Calculated properties

1. B2 CoFe (Pm-3m), (110) surface, 4.0 Å film: GGA-PBE workfunction 4.76 eV
2. Hf (P6/mmm), (0001) surface, 7.1 Å film: revPBE (remark: doubtful: it includes the strain energy of another functional's geometry) surface energy 1.57 J/m^2
3. VC, (001) film, about 8 Å thick: r²SCAN density of electronic states g(E) within roughly 0.2 eV on either side of the Fermi level 0.584 states/eV per atom
4. monoclinic ordered Sn3Ge1.5Si0.5Pb (C2): WC density of electronic states g(E) within roughly 0.4 eV on either side of the Fermi level 0.150 states/eV per atom
5. trigonal ordered AgCl0.5Br0.5 (P3m1), nickel on the silver site (next to 1 Br and 3 Cl), 1 out of 18: GGA-PBEsol (remark: doubtful: the moment doesn't fit the electron count, so bands are partly filled on this k-mesh) total spin magnetic moment of the cell 1.178 μ_B, largest on-site spin moment 0.992 μ_B
6. LiMgPdSn-type VFeCoSi, (110) face, 4.0 Å thick: GGA-PBEsol (remark: doubtful: it includes the strain energy of another functional's geometry) surface energy 2.62 J/m^2
7. orthorhombic ordered Sn0.5Ge0.5O2 (Cmmm), (100) face, 13.1 Å thick: vdW-DF-cx (remark: doubtful: it includes the strain energy of another functional's geometry) surface energy 1.29 J/m^2
8. GaAl2PAs2 (P3m1), (11-20) surface, 5.9 Å film: HSE06@PBE ionization potential (IP) 5.76 eV